Q: What does harmonic transition-state theory on optB88-vdW//rev-vdW-DF2 give for the reaction AlCpCl2* → AlCl2* + (Cp)* on Al/Sc-terminated Al3Sc(111) (remark: the same calculation in rev-vdW-DF2 missed its lab check on barriers; the surface itself rearranges; no saddle, as the path falls straight to the products)?
A: The log10 of the forward rate constant in s⁻¹ (200 °C) is 11.0, the log10 of the forward rate constant in s⁻¹ (300 °C) is 11.2, the log10 of the forward rate constant in s⁻¹ (400 °C) is 11.3, the log10 of the backward rate constant in s⁻¹ (300 °C, per site at unit coverages) is 6.1 and the log10 of the reaction probability per collision from the gas (300 °C) is 0.0.

Q: What does harmonic transition-state theory on r²SCAN+rVV10//rev-vdW-DF2 give for the bond scission of adsorbed BCl3 that gives BCl2* and Cl* on rhodium (111) (remark: the same calculation in rev-vdW-DF2 missed its lab check on barriers; the slab's lower magnetic state isn't used)?
A: The log10 of the forward rate constant in s⁻¹ (200 °C) is 12.2, the log10 of the forward rate constant in s⁻¹ (300 °C) is 12.3, the log10 of the forward rate constant in s⁻¹ (400 °C) is 12.4, the log10 of the backward rate constant in s⁻¹ (300 °C, per site at unit coverages) is 4.2 and the log10 of the reaction probability per collision from the gas (300 °C) is 0.0.

Q: What does harmonic transition-state theory on r²SCAN+rVV10//rev-vdW-DF2 give for the reaction Si3H8* + F* → SiH3SiH2SiH2* + HF* on Si-terminated IrSi(011) (axes b < a < c) (remark: the same calculation in rev-vdW-DF2 missed its lab check on barriers)?
A: The log10 of the forward rate constant in s⁻¹ (200 °C, per site at unit coverages) is -4.6, the log10 of the forward rate constant in s⁻¹ (300 °C, per site at unit coverages) is -1.6 and the log10 of the forward rate constant in s⁻¹ (400 °C, per site at unit coverages) is 0.5.

Q: What does harmonic transition-state theory on optB88-vdW//rev-vdW-DF2 give for the splitting of surface-bound HI into adsorbed hydrogen and iodine atoms on Ni/Si-terminated NiSi(111) (remark: the same calculation in rev-vdW-DF2 missed its lab check on barriers; the saddle is mainly another motion than the bond's breaking)?
A: The log10 of the forward rate constant in s⁻¹ (200 °C) is 12.1, the log10 of the forward rate constant in s⁻¹ (300 °C) is 12.2, the log10 of the forward rate constant in s⁻¹ (400 °C) is 12.3, the log10 of the backward rate constant in s⁻¹ (300 °C, per site at unit coverages) is -3.4 and the log10 of the reaction probability per collision from the gas (300 °C) is 0.0.

Q: What does harmonic transition-state theory on rev-vdW-DF2 give for the fragmentation of cyclo[C(CH2CH3)(SiI3)CHCHCHCH] into ethylcyclopentadienyl and SiI3 (all species adsorbed) on the Ru/Si-terminated (110) plane of RuSi in its CsCl-type phase (remark: this method missed its lab check on barriers; a lower path, on which other bonds change too, may exist; only an estimate, as no saddle converged)?
A: The log10 of the forward rate constant in s⁻¹ (200 °C) is 7.0, the log10 of the forward rate constant in s⁻¹ (300 °C) is 7.9, the log10 of the forward rate constant in s⁻¹ (400 °C) is 8.5, the log10 of the backward rate constant in s⁻¹ (300 °C, per site at unit coverages) is -8.4 and the log10 of the reaction probability per collision from the gas (300 °C) is 0.0.

Q: What does harmonic transition-state theory on rev-vdW-DF2 give for scission of surface-bound SiH(CH3)2 into surface-bound SiHCH3 and CH3 on Ru(0001) (remark: this method missed its lab check on barriers)?
A: The log10 of the forward rate constant in s⁻¹ (200 °C) is 8.7, the log10 of the forward rate constant in s⁻¹ (300 °C) is 9.4 and the log10 of the forward rate constant in s⁻¹ (400 °C) is 9.9.

Q: What does harmonic transition-state theory on r²SCAN+rVV10//rev-vdW-DF2 give for the reaction Mo((CH3)3CN)(NH)* → Mo((CH3)3CN)* + NH* on Mo/N-terminated β-Mo2N(001) (remark: the same calculation in rev-vdW-DF2 missed its lab check on barriers; the program warned about an electronic state)?
A: The log10 of the forward rate constant in s⁻¹ (200 °C) is -4.0, the log10 of the forward rate constant in s⁻¹ (300 °C) is -1.0, the log10 of the forward rate constant in s⁻¹ (400 °C) is 1.1 and the log10 of the backward rate constant in s⁻¹ (300 °C, per site at unit coverages) is 8.3.

Task: estimate the harmonic transition-state theory on RPBE//rev-vdW-DF2 result for *(CH3)3CNH2 → *(CH3)3CNH + *H on t-MoSi2(112) (tetragonal phase, Si-terminated).
Answer: log10 of the forward rate constant in s⁻¹ (200 °C) 3.6, log10 of the forward rate constant in s⁻¹ (300 °C) 5.2, log10 of the forward rate constant in s⁻¹ (400 °C) 6.4, log10 of the backward rate constant in s⁻¹ (300 °C, per site at unit coverages) 0.3 and log10 of the reaction probability per collision from the gas (300 °C) -8.0

Task: estimate the harmonic transition-state theory on rev-vdW-DF2 result for CH3N(CH3)CH2CN(CH2)CH3(a) → CH3N(CH2)CCH2(a) + N(CH3)2(a) at the Si-terminated NiSi2(111) surface (remark: this method missed its lab check on barriers).
Answer: log10 of the forward rate constant in s⁻¹ (200 °C) 8.0, log10 of the forward rate constant in s⁻¹ (300 °C) 9.1, log10 of the forward rate constant in s⁻¹ (400 °C) 9.8 and log10 of the backward rate constant in s⁻¹ (300 °C, per site at unit coverages) 2.3

Q: What does harmonic transition-state theory on RPBE//rev-vdW-DF2 give for the dissociation of adsorbed CH3C into adsorbed CH3 and adsorbed atomic carbon on the Si-terminated (111) surface of C54 TiSi2?
A: The log10 of the forward rate constant in s⁻¹ (200 °C) is 0.2, the log10 of the forward rate constant in s⁻¹ (300 °C) is 2.5 and the log10 of the forward rate constant in s⁻¹ (400 °C) is 4.1.

Q: What does harmonic transition-state theory on rev-vdW-DF2 give for the bond-breaking step that turns adsorbed CNH2 into adsorbed CNH plus hydrogen adatom on Co/Si-terminated CoSi(100) (remark: this method missed its lab check on barriers)?
A: The log10 of the forward rate constant in s⁻¹ (200 °C) is 7.0, the log10 of the forward rate constant in s⁻¹ (300 °C) is 8.1, the log10 of the forward rate constant in s⁻¹ (400 °C) is 8.9 and the log10 of the backward rate constant in s⁻¹ (300 °C, per site at unit coverages) is 3.7.

Q: What does harmonic transition-state theory on r²SCAN+rVV10//rev-vdW-DF2 give for H abstraction from adsorbed AlH2(N(CH3)3), giving AlH(N(CH3)3)* + H*, on Al/Ni-terminated NiAl(110) (remark: the same calculation in rev-vdW-DF2 missed its lab check on barriers)?
A: The log10 of the forward rate constant in s⁻¹ (200 °C) is 12.0, the log10 of the forward rate constant in s⁻¹ (300 °C) is 12.3, the log10 of the forward rate constant in s⁻¹ (400 °C) is 12.4 and the log10 of the backward rate constant in s⁻¹ (300 °C, per site at unit coverages) is 11.1.

Task: estimate the harmonic transition-state theory on rev-vdW-DF2 result for cleavage of iodine from surface-bound Al(C2H5)3I, with Al(C2H5)3 and I both staying adsorbed, on Al3Ti(110) terminated by aluminum (remark: this method missed its lab check on barriers; only an estimate, as no saddle converged; a reactant or product has no intact minimum).
Answer: log10 of the forward rate constant in s⁻¹ (200 °C) 9.9, log10 of the forward rate constant in s⁻¹ (300 °C) 10.5 and log10 of the forward rate constant in s⁻¹ (400 °C) 10.9

Task: estimate the harmonic transition-state theory on optB88-vdW//rev-vdW-DF2 result for the reaction SiBr2CH3* → SiBrCH3* + Br* on Si-terminated tetragonal WSi2(112) (remark: the same calculation in rev-vdW-DF2 missed its lab check on barriers; no saddle, as the path falls straight to the products).
Answer: log10 of the forward rate constant in s⁻¹ (200 °C) 7.2, log10 of the forward rate constant in s⁻¹ (300 °C) 8.1, log10 of the forward rate constant in s⁻¹ (400 °C) 8.7 and log10 of the backward rate constant in s⁻¹ (300 °C, per site at unit coverages) 5.0

Q: What does harmonic transition-state theory on rev-vdW-DF2 give for the bond scission of adsorbed ZnI2 that gives ZnI* and I* on molybdenum (110) (remark: this method missed its lab check on barriers; a bond is so stretched that an adsorbate may be little more than its pieces; the barrier may be far too high, as the path may not begin at the reactant's lowest pose; the path may not begin at the reactant's pose; no saddle, as the path falls straight to the products)?
A: The log10 of the forward rate constant in s⁻¹ (200 °C) is 3.8, the log10 of the forward rate constant in s⁻¹ (300 °C) is 5.2, the log10 of the forward rate constant in s⁻¹ (400 °C) is 6.2 and the log10 of the backward rate constant in s⁻¹ (300 °C, per site at unit coverages) is 1.7.

Task: estimate the harmonic transition-state theory on optB88-vdW//rev-vdW-DF2 result for the reaction TiCpNCl* → TiCpN* + Cl* on N/Ti-terminated TiN(100) (remark: the same calculation in rev-vdW-DF2 missed its lab check on barriers).
Answer: log10 of the forward rate constant in s⁻¹ (200 °C) 1.0, log10 of the forward rate constant in s⁻¹ (300 °C) 3.2, log10 of the forward rate constant in s⁻¹ (400 °C) 4.7 and log10 of the backward rate constant in s⁻¹ (300 °C, per site at unit coverages) 10.0

Q: What does harmonic transition-state theory on r²SCAN+rVV10//rev-vdW-DF2 give for the dissociation of adsorbed SiH2OCH3 into adsorbed CH3O and SiH2 on Si-terminated ZrSi2(021) (lattice parameters c < a < b) (remark: the same calculation in rev-vdW-DF2 missed its lab check on barriers)?
A: The log10 of the forward rate constant in s⁻¹ (200 °C) is 3.7, the log10 of the forward rate constant in s⁻¹ (300 °C) is 5.3, the log10 of the forward rate constant in s⁻¹ (400 °C) is 6.4 and the log10 of the backward rate constant in s⁻¹ (300 °C, per site at unit coverages) is 0.8.

Q: What does harmonic transition-state theory on optB88-vdW//rev-vdW-DF2 give for CH3C(CH2)(CH3)N* decomposition to CH3C(CH2)CH3* + N* on the N termination of ε-TaN(10-11) (remark: the same calculation in rev-vdW-DF2 missed its lab check on barriers)?
A: The log10 of the forward rate constant in s⁻¹ (200 °C) is 6.7, the log10 of the forward rate constant in s⁻¹ (300 °C) is 7.9, the log10 of the forward rate constant in s⁻¹ (400 °C) is 8.7 and the log10 of the backward rate constant in s⁻¹ (300 °C, per site at unit coverages) is 4.2.

Q: What does harmonic transition-state theory on optB88-vdW//rev-vdW-DF2 give for the Ti(CH3)Cl3* → TiCl3* + CH3* step on the Al-terminated (110) facet of γ-TiAl (remark: the same calculation in rev-vdW-DF2 missed its lab check on barriers)?
A: The log10 of the forward rate constant in s⁻¹ (200 °C) is 6.5, the log10 of the forward rate constant in s⁻¹ (300 °C) is 7.8, the log10 of the forward rate constant in s⁻¹ (400 °C) is 8.7, the log10 of the backward rate constant in s⁻¹ (300 °C, per site at unit coverages) is 9.3 and the log10 of the reaction probability per collision from the gas (300 °C) is 0.0.

Q: What does harmonic transition-state theory on r²SCAN+rVV10//rev-vdW-DF2 give for cleavage of hydrogen from surface-bound NH3, with NH2 and H both staying adsorbed, on TaSi2(10-12) terminated by silicon (remark: the same calculation in rev-vdW-DF2 missed its lab check on barriers)?
A: The log10 of the forward rate constant in s⁻¹ (200 °C) is 3.8, the log10 of the forward rate constant in s⁻¹ (300 °C) is 5.3, the log10 of the forward rate constant in s⁻¹ (400 °C) is 6.5, the log10 of the backward rate constant in s⁻¹ (300 °C, per site at unit coverages) is -2.5 and the log10 of the reaction probability per collision from the gas (300 °C) is -2.9.

Q: What does harmonic transition-state theory on optB88-vdW//rev-vdW-DF2 give for the reaction cyclo[CH(O)CHCHCHCH]* → CHCHCHCHCHO* on Ni(111) (remark: the same calculation in rev-vdW-DF2 missed its lab check on barriers)?
A: The log10 of the forward rate constant in s⁻¹ (200 °C) is 7.1, the log10 of the forward rate constant in s⁻¹ (300 °C) is 8.2, the log10 of the forward rate constant in s⁻¹ (400 °C) is 9.0 and the log10 of the backward rate constant in s⁻¹ (300 °C) is 5.6.

Q: What does harmonic transition-state theory on rev-vdW-DF2 give for the reaction Ir(C2H4)2(Cp)* → Ir(cyclo[CCHCHCHCH])(C2H4)2* + H* on Ir(211) (remark: this method missed its lab check on barriers; it probably has a faster way to split; no saddle was found on the path)?
A: The log10 of the forward rate constant in s⁻¹ (200 °C) is 8.7, the log10 of the forward rate constant in s⁻¹ (300 °C) is 9.7, the log10 of the forward rate constant in s⁻¹ (400 °C) is 10.3, the log10 of the backward rate constant in s⁻¹ (300 °C, per site at unit coverages) is -10.5 and the log10 of the reaction probability per collision from the gas (300 °C) is 0.0.

Q: What does harmonic transition-state theory on rev-vdW-DF2 give for the elementary step CpAl(N(CH3)2)2* → CpAl(N(CH3)2)* + N(CH3)2* over CoAl(110) with mixed Al/Co termination (remark: this method missed its lab check on barriers; the program warned about an electronic state)?
A: The log10 of the forward rate constant in s⁻¹ (200 °C) is 6.5, the log10 of the forward rate constant in s⁻¹ (300 °C) is 7.7 and the log10 of the forward rate constant in s⁻¹ (400 °C) is 8.6.

Q: What does harmonic transition-state theory on rev-vdW-DF2 give for the bond scission of adsorbed Zn(C2H5)F that gives Zn(C2H5)* and F* on tungsten (110) (remark: this method missed its lab check on barriers; an adsorbate has partly split; no saddle, as the path falls straight to the products)?
A: The log10 of the forward rate constant in s⁻¹ (200 °C) is 12.4, the log10 of the forward rate constant in s⁻¹ (300 °C) is 12.3 and the log10 of the forward rate constant in s⁻¹ (400 °C) is 12.3.